Calculated properties

When F on O's site next to interstitial H in α-Al2O3 in R-3c (charge 0, atom: F with 3 Al at 1.76 to 2.16 Å and 1 O at 2.25 Å, part of the defect) is calculated with PBEsol ΔSCF on r²SCAN geometries (remark: such values missed their lab check, which had only other elements), the core-level F 1s binding-energy shift (relative to F on O's site at charge +1) is -2.47 eV. When the F_O-Ga_In complex in c-indium sesquioxide (charge +1, on the In site with 6 O at 2.13 to 2.23 Å, atom: F with 3 In at 2.18 to 2.28 Å, 1 Ga at 2.66 Å and 4 O at 2.71 to 2.80 Å, part of the defect) is calculated with HSE06 ΔSCF on r²SCAN geometries (remark: such values missed their lab check, which had only other elements), the core-level F 1s binding-energy shift (relative to F on O's site at charge +1) is -0.23 eV. When an F atom (in C5H2F5O2; bonded to C; one of 4 alike) of reacted hexafluoroacetylacetone (enol) (split into C5H2F5O2 (on Ti) and F (on Ti)) on clean TiN(100) (surface concentration Γ = 0.86 nm⁻²) is calculated with r²SCAN ΔSCF on r²SCAN+rVV10 geometries (remark: not checked against measurements; other products may be lower), the core-level F 1s binding-energy shift (relative to F bonded to C in gaseous Hhfac, 1.32 Å from its heavy neighbour, after adding the adsorbate-free surface's work function) is -2.68 eV, the initial-state part of the F 1s shift (relative to F bonded to C in gaseous Hhfac, 1.32 Å from its heavy neighbour, after adding the adsorbate-free surface's work function) is -0.98 eV and the final-state (screening) part of the F 1s shift (relative to F bonded to C in gaseous Hhfac, 1.32 Å from its heavy neighbour, after adding the adsorbate-free surface's work function) is -1.70 eV. When an F atom (bonded to Ti of the surface) of reacted WF6 (split into F4W (on Si and Ti), F (on Si and Ti) and F (on Ti)) on clean C54-TiSi₂(001) (surface concentration Γ = 0.64 nm⁻²) is calculated with RPBE ΔSCF on r²SCAN+rVV10 geometries (remark: not checked against measurements; the thin slab distorts; the surface is metastable, as it has a lower form; other products may be lower), the core-level F 1s binding-energy shift (relative to F bonded to W in gaseous WF6, after adding the adsorbate-free surface's work function) is -5.83 eV. When an F atom (bonded to 3 Ru of the surface) of reacted SF4 (split into F3S (on Ru) and F (on Ru)) on Ru(0001), with a quarter layer of O in hcp hollows (2×2) (coverage 0.99 per nm²) is calculated with PBEsol ΔSCF on r²SCAN+rVV10 geometries (remark: not checked against measurements; other products may be lower), the core-level F 1s binding-energy shift (relative to F bonded to S in gaseous SF4, the mean over its unlike such atoms, after adding the adsorbate-free surface's work function) is -5.42 eV. We ran HSE06 ΔSCF on r²SCAN+rVV10 geometries on an F atom (bonded to W; one of 6 alike) of intact adsorbed WF6 on NH₂/NH-terminated β-Si₃N₄(0001) with 6.0 NH₂ nm⁻² and 6.0 NH nm⁻² (surface concentration Γ = 0.67 nm⁻²) (remark: not checked against measurements; less sure, as electrons probably drifted into a level that the hole pulls down) and found that its core-level F 1s binding-energy shift (relative to F bonded to W in gaseous WF6) is -3.80 eV. We ran HSE06 ΔSCF on r²SCAN+rVV10 geometries on an F atom (in F5Mo; bonded to Mo, and to 2 Hf of the surface) of the adsorbed product of the step MoF6 → MoF5* + F* on clean m-HfO₂(-111) (surface concentration Γ = 0.76 nm⁻²) (remark: not checked against measurements; the product may have lower forms) and found that its core-level F 1s binding-energy shift (relative to F bonded to Mo in gaseous MoF6) is -3.06 eV. We ran HSE06 ΔSCF on r²SCAN geometries on interstitial F in α-quartz SiO2 in P3221 (charge -1, atom: F with 1 Si at 1.72 Å, part of the defect) (remark: such values missed their lab check, which had only other elements) and found that its core-level F 1s binding-energy shift (relative to F on O's site at charge +1) is -7.36 eV. When an F atom (bonded to Ga of the surface) of reacted HF (split into F (on Ga) and H (on N)) on bare GaN(10-10) (coverage 1.01 per nm²) is calculated with HSE06 ΔSCF on r²SCAN+rVV10 geometries (remark: not checked against measurements; other products may be lower), the core-level F 1s binding-energy shift (relative to F bonded to H in gaseous HF) is -5.74 eV. We ran HSE06 ΔSCF on r²SCAN+rVV10 geometries on an F atom (bonded to C; one of 2 alike) of intact adsorbed CF2 on bare Si(100), with buckled dimers (p(2×2)) (coverage 0.85 per nm²) (remark: not checked against measurements) and found that its core-level F 1s binding-energy shift (relative to F bonded to C in gaseous CF2) is -4.39 eV. We ran RPBE ΔSCF on r²SCAN+rVV10 geometries on an F atom (bonded to W, and to 2 Mo of the surface; one of 2 alike) of intact adsorbed WF6 on bare Mo(110) (coverage 0.89 per nm²) (remark: not checked against measurements; partly dissociated, with a bond stretched by over 18%; at best metastable, as a reacted form is lower) and found that its core-level F 1s binding-energy shift (relative to F bonded to W in gaseous WF6, after adding the adsorbate-free surface's work function) is -4.57 eV. We ran PBEsol ΔSCF on r²SCAN+rVV10 geometries on an F atom (bonded to W, and to Al of the surface; F-W 2.18 Å, F-surface Al 1.86 Å; one of 2 alike) of intact adsorbed WF6 on clean RuAl(110) (surface concentration Γ = 1.00 nm⁻²) (remark: not checked against measurements; partly dissociated, with a bond stretched by over 18%; at best metastable, as a reacted form is lower) and found that its core-level F 1s binding-energy shift (relative to F bonded to W in gaseous WF6, after adding the adsorbate-free surface's work function) is -3.94 eV. We ran HSE06 ΔSCF on r²SCAN geometries on the F_O-Vac_Zn complex in ZnO (zinc monoxide) (charge -1, atom: F with 3 Zn at 2.04 to 2.05 Å, part of the defect) (remark: such values missed their lab check, which had only other elements) and found that its core-level F 1s binding-energy shift (relative to F on O's site at charge +1) is -1.09 eV. When an F atom (bonded to Mg of the surface; accepting an H bond from O) of reacted HF (split into F (on Mg) and H (on O)) on clean MgO(100) (surface concentration Γ = 0.71 nm⁻²) is calculated with HSE06 ΔSCF on r²SCAN+rVV10 geometries (remark: not checked against measurements; other products may be lower), the core-level F 1s binding-energy shift (relative to F bonded to H in gaseous HF) is -6.55 eV. We ran HSE06 ΔSCF on r²SCAN+rVV10 geometries on an F atom (in F2N; bonded to N; one of 2 alike) of reacted NF3 (split into F2N (on Ge) and F (on Si)) on dimerized (100) surface of Si₀.₅Ge₀.₅ with (2×1) periodicity and one hydrogen atom adsorbed on each dimer atom (surface concentration Γ = 0.82 nm⁻²) (remark: not checked against measurements; one random arrangement of the alloy; other products may be lower; less sure, as electrons probably drifted into a level that the hole pulls down) and found that its core-level F 1s binding-energy shift (relative to F bonded to N in gaseous NF3) is -4.47 eV. When an F atom (in F5W; bonded to W, and to Si of the surface; one of 2 alike) of reacted WF6 (split into F5W (on Co and Si) and F (on Si)) on clean Si-Co-Si trilayer-terminated CoSi₂(111) (surface concentration Γ = 0.91 nm⁻²) is calculated with r²SCAN ΔSCF on r²SCAN+rVV10 geometries (remark: not checked against measurements; other products may be lower), the core-level F 1s binding-energy shift (relative to F bonded to W in gaseous WF6, after adding the adsorbate-free surface's work function) is -2.67 eV, the initial-state part of the F 1s shift (relative to F bonded to W in gaseous WF6, after adding the adsorbate-free surface's work function) is -0.23 eV and the final-state (screening) part of the F 1s shift (relative to F bonded to W in gaseous WF6, after adding the adsorbate-free surface's work function) is -2.44 eV. We ran PBEsol ΔSCF on r²SCAN+rVV10 geometries on an F atom (bonded to C; F-C 1.35 Å; one of 5 alike) of intact adsorbed hexafluorobutadiene on bare a-InGaZnO₄ surface (surface concentration Γ = 0.86 nm⁻²) (remark: not checked against measurements; one small patch, and a learned potential made the glass; a bond of the surface opens) and found that its core-level F 1s binding-energy shift (relative to F bonded to C in gaseous C4F6, 1.31 Å from its heavy neighbour) is -2.30 eV. When an F atom (bonded to 3 Co of the surface) of reacted MoF6 (split into F5Mo (on Co) and F (on Co)) on pristine Co(0001) (surface concentration Γ = 1.19 nm⁻²) is calculated with PBEsol ΔSCF on r²SCAN+rVV10 geometries (remark: not checked against measurements; other products may be lower), the core-level F 1s binding-energy shift (relative to F bonded to Mo in gaseous MoF6, after adding the adsorbate-free surface's work function) is -4.27 eV. We ran RPBE ΔSCF on r²SCAN+rVV10 geometries on an F atom (bonded to 3 W of the surface) of reacted MoF6 (split into F4Mo (on W) and 2 × F (on W)) on pristine W(110) (surface concentration Γ = 0.88 nm⁻²) (remark: not checked against measurements; other products may be lower) and found that its core-level F 1s binding-energy shift (relative to F bonded to Mo in gaseous MoF6, after adding the adsorbate-free surface's work function) is -3.38 eV. When the F_O-Vac_O complex in orthorhombic Si₂N₂O (disilicon dinitride oxide) in Cmc2₁, #36 (charge -1, atom: F with 1 Si at 1.77 Å, part of the defect) is calculated with PBEsol ΔSCF on r²SCAN geometries (remark: such values missed their lab check, which had only other elements), the core-level F 1s binding-energy shift (relative to F on O's site at charge +1) is -5.61 eV. When an F atom (bonded to 3 Zr of the surface) of reacted F2 (split into 2 × F (on Zr)) on clean m-ZrO₂(-111) (surface concentration Γ = 0.75 nm⁻²) is calculated with PBEsol ΔSCF on r²SCAN+rVV10 geometries (remark: not checked against measurements; other products may be lower), the core-level F 1s binding-energy shift (relative to F bonded to F in gaseous F2) is -6.54 eV. We ran PBEsol ΔSCF on r²SCAN geometries on F on C's site next to P on Si's site in 4H-SiC in P63mc (4H polytype, charge +2, on the C site with 4 Si at 1.89 Å and the Si site with 4 C at 1.89 to 1.90 Å, atom: F with 2 Si at 1.83 to 1.84 Å, part of the defect) (remark: such values missed their lab check, which had only other elements) and found that its core-level F 1s binding-energy shift (relative to F on C's site at charge +1) is 0.32 eV. When an F atom (bonded to Ta of the surface; one of 2 alike) of reacted F2 (split into 2 × F (on Ta)) on structurally distorted (100)-oriented cubic TaN with a bare surface (surface concentration Γ = 0.65 nm⁻²) is calculated with PBEsol ΔSCF on r²SCAN+rVV10 geometries (remark: not checked against measurements; the thin slab distorts; the surface is metastable, as it has a lower form; the slab is probably too thin, so it may be 0.4 eV off; other products may be lower), the core-level F 1s binding-energy shift (relative to F bonded to F in gaseous F2, after adding the adsorbate-free surface's work function) is -9.16 eV. When an F atom (in C5HF6O2; bonded to C; F-C 1.33 Å; one of 3 alike) of reacted hexafluoroacetylacetone (enol) (split into C5HF6O2 (on Ga and O) and H (on O)) on bare β-Ga2O3(010) (coverage 0.73 per nm²) is calculated with HSE06 ΔSCF on r²SCAN+rVV10 geometries (remark: not checked against measurements; the surface is metastable, as it has a lower form; other products may be lower), the core-level F 1s binding-energy shift (relative to F bonded to C in gaseous Hhfac, 1.34 Å from its heavy neighbour) is -0.35 eV.